Computed values

[r²SCAN+SOC] AgAuGa₂Te₄ (space group I4̄, #82), CB electrons (remark: The undoped crystal's own electrons and holes change the coefficient by 10 μV/K or more up to 10¹⁸ per cm³ at 600 K and up to 10¹⁸ at 900 K, and the second set's often at heavier doping and lower temperature too. Those values hang on the gap, and on giving electrons and holes the same relaxation time. r2SCAN usually makes a gap too narrow. HSE06 gives these bands a gap of 0.58 eV): max. power factor/τ (T = 300 K) = 0.60 ×10¹⁰ W/(m K² s), max. power factor/τ (T = 600 K) = 3.8 ×10¹⁰ W/(m K² s), max. power factor/τ (T = 900 K) = 12 ×10¹⁰ W/(m K² s)
[r²SCAN+SOC] Cd₂ZnTe₂Se (space group Cmc2₁, #36): thermopower of the undoped material at 600 K assuming DOS-proportional scattering = -983 uV/K, thermopower of the undoped material at 900 K assuming DOS-proportional scattering = -657 uV/K
[DFT (r2SCAN)] In₃AsTeSe₂ (space group Cm, #8): powder SHG coefficient = 64.4 pm/V, max. d_SHG (all polarizations parallel) = 103 pm/V, Miller's delta = 0.159 pm/V
[DFT (r2SCAN)] MgNb₂O₆ (space group Pbcn, #60), at 300 K: lattice thermal conductivity κL in the a direction = 5.3 W m⁻¹ K⁻¹, lattice thermal conductivity κl in the b direction = 5.0 W m⁻¹ K⁻¹, lattice part of the thermal conductivity along c = 8.2 W m⁻¹ K⁻¹
[DFT (r2SCAN)] TaSb₃O₈ (space group Pc, #7): maximum longitudinal piezoelectric coefficient e33* = 1.31 C/m², largest longitudinal piezoelectric charge coefficient = 9.3 pC/N, largest piezoelectric shear constant d = 13.3 pC/N, unsigned hydrostatic piezo coefficient dh = 12.3 pC/N, maximum longitudinal piezoelectric voltage coefficient = 34.7 mV m/N, maximum thickness-mode electromechanical coupling coefficient k_t² = 3.7 %
[r²SCAN+rVV10] In₇AlSb₈ (space group F4̄3m, #216), at 300 K: upper cut-off frequency enclosing 50% of the integrated spectral thermal conductivity κ(ω) = 26 cm-1, upper cut-off frequency enclosing 90% of the integrated spectral thermal conductivity κ(ω) = 57 cm-1
[r²SCAN+rVV10] rhombohedral BS: first moment of the normalized boron partial phonon density of states = 662 cm-1, first moment of the normalized sulfur partial phonon density of states = 344 cm-1
[PBEsol+SOC] Ta₂C (space group Pnnm, #58): resistivity ρ at 300 K = 34.0 μΩ-cm [experiment: Ta2C (hexagonal L'3 type, P63/mmc): resistivity = 80 μΩ cm]
[HSE06+SOC] Mg5ZnN4 (space group Pmmn), holes: absolute Seebeck coefficient S(T = 600 K) at doping level N = 1e+18 cm⁻³ = 736 uV/K, absolute Seebeck coefficient S(T = 600 K) at doping level N = 1e+19 cm⁻³ = 538 uV/K, absolute Seebeck coefficient S(T = 600 K) at doping level N = 1e+20 cm⁻³ = 340 uV/K, absolute Seebeck coefficient S(T = 600 K) at doping level N = 1e+21 cm⁻³ = 146 uV/K
[r²SCAN+SOC] CaSi₇N₁₀ (space group Pc, #7), holes in the valence band: max. power factor/τ (T = 300 K) = 8.4 ×10¹⁰ W/(m K² s), max. power factor/τ (T = 600 K) = 12 ×10¹⁰ W/(m K² s), max. power factor/τ (T = 900 K) = 14 ×10¹⁰ W/(m K² s)
[DFT (r2SCAN)] Cu₂Al₂TeS₃ (space group C2, #5): first moment of the normalized copper partial phonon density of states = 113 cm-1, first moment of the normalized aluminum partial phonon density of states = 312 cm-1, first moment of the normalized tellurium partial phonon density of states = 127 cm-1, first moment of the normalized sulfur partial phonon density of states = 269 cm-1
[DFT (r2SCAN)] PtSiS (space group Pca2₁, #29): Si–S nearest-neighbor distance = 2.21 Å, Pt–Si nearest-neighbor distance = 2.37 Å
[DFT (r2SCAN)] KLiYF5 (space group P21/c), at 300 K: 3rd-order/2nd-order force ratio in percent for thermal displacements with classical statistics = 21, 4ph percentage of the scattering rate of heat-carrying modes = 12, percentage contribution of tunneling to thermal conductivity = 29
[r²SCAN+rVV10 and r²SCAN] Hg₃Te₂Cl₂ (space group I2₁3, #199): maximum longitudinal piezoelectric coefficient e33* = 0.38 C/m², unsigned hydrostatic piezo coefficient dh = 0.0 pC/N, maximum longitudinal piezoelectric voltage coefficient = 117 mV m/N, max. e31,f (clamped film) = 0.43 C/m², highest figure of merit for piezoelectric energy harvesting = 1.0 GPa
[r²SCAN and r²SCAN+rVV10] In₂SiTe (space group I4̄2d, #122) (remark: signs depend on the cell's orientation): electronic contribution to the electro-optic coefficient r63 = 5.49 pm/V, electronic contribution to the electro-optic coefficient r41 = 5.53 pm/V
[DFT (r2SCAN)] LaRu₂GeN (space group Cmcm, #63): median phonon energy weighted by contribution to the resistivity at 77 K = 15 meV